1. ZnK2Ge2O6 in No. 20: r2SCAN shifted to the HSE06 gap refractive index at 589 nm (along a) 1.67, refractive index at 589 nm (along b) 1.69, refractive index at 589 nm (along c) 1.67
2. AgBiMo2O8 in I-4: r2SCAN shifted to the HSE06 gap refractive index at 589 nm (across c) 2.48, refractive index at 589 nm (along c) 2.35
3. MnC6N2H4Br2 in No. 4: r2SCAN+rVV10 shifted to the HSE06 gap refractive index at 589 nm (nearly perpendicular to the bc plane) 1.71, refractive index at 589 nm (at 6° from c) 1.93, refractive index at 589 nm (along b) 2.02
4. Er2PmNa3S6 in No. 12: r2SCAN shifted to the HSE06 gap refractive index at 589 nm (perpendicular to the ab plane) 2.23, refractive index at 589 nm (along a) 2.37, refractive index at 589 nm (along b) 2.37
5. AlHBr4 in No. 15: r2SCAN+rVV10 shifted to the HSE06 gap refractive index at 589 nm (along b) 1.79, refractive index at 589 nm (at 27° from c) 1.81, refractive index at 589 nm (at 31° from a) 2.01
6. LaBO3 in No. 2: r2SCAN shifted to the HSE06 gap refractive index at 589 nm (at 62° from b) 1.75, refractive index at 589 nm (at 24° from c) 1.83, refractive index at 589 nm (at 33° from b) 1.85
7. Li2SiAs2 in No. 72: r2SCAN shifted to the HSE06 gap refractive index at 589 nm (along a) 3.30, refractive index at 589 nm (along b) 2.99, refractive index at 589 nm (along c) 3.96
8. SrYbO2H2Br2 in No. 156: r2SCAN shifted to the HSE06 gap refractive index at 589 nm (across c) 1.85, refractive index at 589 nm (along c) 1.87
9. CeTl2GeS4 in No. 10: r2SCAN+rVV10 shifted to the HSE06 gap refractive index at 589 nm (at 45° from a) 3.30, refractive index at 589 nm (along b) 3.37, refractive index at 589 nm (at 28° from c) 3.50
10. SnCsI3 in No. 62: r2SCAN+rVV10 shifted to the HSE06 gap refractive index at 589 nm (along a) 3.04, refractive index at 589 nm (along b) 3.22, refractive index at 589 nm (along c) 2.94
11. AuMnCs2Se4 in No. 38: r2SCAN+rVV10 shifted to the HSE06 gap refractive index at 589 nm (along a) 3.34, refractive index at 589 nm (along b) 1.81, refractive index at 589 nm (along c) 2.50
12. MgCuNaS2 in No. 13: r2SCAN shifted to the HSE06 gap refractive index at 589 nm (at 5° from a) 2.13, refractive index at 589 nm (nearly perpendicular to the ab plane) 2.17, refractive index at 589 nm (along b) 2.22
13. SnTl3K3Br8 in No. 166: r2SCAN+rVV10 shifted to the HSE06 gap refractive index at 589 nm (across c) 1.97, refractive index at 589 nm (along c) 2.00
14. Sr3LiAs2H in No. 62: r2SCAN shifted to the HSE06 gap refractive index at 589 nm (along a) 2.95, refractive index at 589 nm (along b) 3.07, refractive index at 589 nm (along c) 3.01
15. Sr5Fe4MoO15 in C2/m: r2SCAN+U shifted to the HSE06 gap refractive index at 589 nm (nearly perpendicular to the bc plane) 1.78, refractive index at 589 nm (along b) 1.97, refractive index at 589 nm (at 7° from c) 2.13
16. VNpTlBr6 in No. 163: r2SCAN+U+rVV10 shifted to the HSE06 gap refractive index at 589 nm (across c) 1.92, refractive index at 589 nm (along c) 1.89